compound	functional	remark	Pt-H distance (new bond in the first product) [Å]	Pt-H Mayer bond order (new bond in the first product)	Hirshfeld charge on the Pt in the first product [e]
the gas-phase ligand exchange PtH2F4 + AlH3 → PtH3F3 + AlH2F	ωB97X-D3(BJ)	a species has a lower, rearranged form	1.55	0.85	0.66